Calculated properties

(100) orthorhombic Ga3Al2P2As3 surface (Imm2, no. 44), slab thickness = 8.0 Å by PBE -> calculated minimum direct band gap 1.228 eV
(100) orthorhombic TaTiSi2 surface (Cmmm, no. 65), slab thickness = 10.5 Å by PBE (remark: doubtful: it includes the strain energy of another functional's geometry) -> E_surf 1.83 J/m2
rhombohedral Hf2Zr2CN3 (R-3m, no. 166), point defect O_N (next to 3 Hf and 3 Zr), substituted fraction x = 1/12 by WC (remark: doubtful: it includes the strain energy of another functional's geometry) -> substitution energy E_sub -1.12 eV
orthorhombic Si2CGe (Pmn21, no. 31) by PBEsol -> calculated E_gap 0.00 eV
trigonal Ba3Sr2Ta2Nb2O15 (P3m1, no. 156) by vdW-DF (remark: doubtful: it includes the strain energy of another functional's geometry) -> energy of mixing ΔE_mix (reference states: Ba5Ta2Nb2O15 and Sr5Ta2Nb2O15, both in space group P-3m1) 9.688 meV atom⁻¹
rhombohedral sodium yttrium tetrafluoride (NaYF4) (R-3m, no. 166), (11-20) facet, slab thickness = 5.9 Å by PBE -> EA 2.12 eV
monoclinic hafnium zirconate (HfZrO4) (Pc, no. 7), (010) facet, slab thickness = 10.1 Å by SevenNet-0 (machine-learned potential) -> E_surf 1.47 J/m2
(010) orthorhombic Pt2GeSi surface (Pmc21, no. 26), slab thickness = 18.1 Å by WC -> mean density of states in a window of roughly ±0.2 eV centred on E_F 0.395 states/eV per atom